Calculated properties

Task: estimate the HSE06 hybrid DFT result for tetragonal Hf2Al (I4/mcm, No. 140) (lattice fixed to that of Hf2Si).
Answer: near-Fermi-level density of states (DOS, window half-width ≈ 0.2 eV) 0.662 states/eV per atom

Q: What does DFT (PBEsol) give for orthorhombic Ca2HfOS3 (Immm, No. 71)?
A: The formation energy is -2.19 eV/atom.

Task: estimate the DFT (PBEsol) result for tetragonal MnInAl2 (I4/mmm, No. 139).
Answer: cell volume per atom 15.6 Å3/atom

Task: estimate the HSE06 hybrid DFT result for TlSe-type KInS2 (I4/mcm, No. 140) (remark: doubtful: it includes the strain energy of another functional's geometry).
Answer: formation energy -1.02 eV/atom

Task: estimate the DFT (PBEsol) result for triclinic NaTe (P-1, No. 2).
Answer: cell volume per atom 34.4 Å3/atom

Q: What does HSE06 hybrid DFT give for CsTiO6Cl (P312) (-1.2% biaxial strain in the (0001) plane)?
A: The theoretical electronic band gap is 2.95 eV.

Task: estimate the BLYP result for rhombohedral Ti2VMo2 (R-3m, No. 166).
Answer: formation energy -0.11 eV/atom

Q: What does r2SCAN meta-GGA give for rhombohedral InAlO3 (R3m, No. 160)?
A: The cell length a is 3.243 angstrom, the unit-cell edge length c is 17.94 angstrom, the mass density is 5.787 g/cc, the avg. NN distance rNN is 1.936 angstrom, the shortest O–neighbor distance in the first coordination shell is 1.872 angstrom and the longest O bond length in the first coordination shell is 1.890 angstrom.

Q: What does r2SCAN meta-GGA give for rhombohedral Ca2PI (R3m, No. 160)?
A: The direction-averaged hole mass mh (harmonic mean) is 1.075 m_0.

Q: What does HSE03 give for trigonal tristrontium dibismuthide (P-3m1, No. 164)?
A: The theoretical Eg^dir is 0.583 eV.

Task: estimate the DFT (PBEsol) result for orthorhombic PdSbAs (Pmn21, No. 31) (ε_biax = +1.6% in the (001) plane, all other strains zero) (remark: without LO-TO splitting).
Answer: highest Γ-point phonon frequency 217 1/cm

Q: What does PET-MAD-S 1.6 (machine-learned potential) give for rhombohedral lithium indium ditelluride (R-3m, No. 166)?
A: The frequency of the lowest Γ-point optical mode (negative values denote imaginary frequencies) is 52.83 1/cm.